Rb2ZnAlF7 (Imma)
functional: HSE06
calculated VBM–CBM gap: 7.60 eV

LiMgInO3(010) surface (Imm2)
functional: r²SCAN+rVV10
EA (semi-local DFT): 2.32 eV
semilocal ionisation potential IP = E_vac − EV: 5.65 eV

BaAl4Se7 (Pc)
functional: PBEsol
calculated VBM–CBM gap: 2.47 eV

CoPd7Si8 (P-1)
functional: r²SCAN
total magnetic moment per atom: 0.00 μ_B/atom